Calculations on GeOSe [I2₁2₁2₁] with DFT-r2SCAN yield a nearest-neighbour Ge–O distance of 1.78 angstrom and a nearest-neighbour Ge–Se distance of 2.34 angstrom.

Calculations on Zn₅Co₁₉O₃₂ [R3m] with r2SCAN+U yield a nearest-neighbour Co–O distance of 1.91 angstrom and a nearest-neighbour Zn–O distance of 1.94 angstrom.

Calculations on NiMn₂Te₄ [C2/m] with DFT-r2SCAN yield a nearest-neighbour Ni–Te distance of 2.72 angstrom and a nearest-neighbour Mn–Te distance of 2.75 angstrom.

With DFT-r2SCAN, we obtain for MgPd₂Si₂ [Fmmm] a Si–Si nearest-neighbor distance of 2.26 angstrom, a nearest-neighbour Pd–Si distance of 2.43 angstrom and a nearest-neighbour Mg–Si distance of 3.03 angstrom.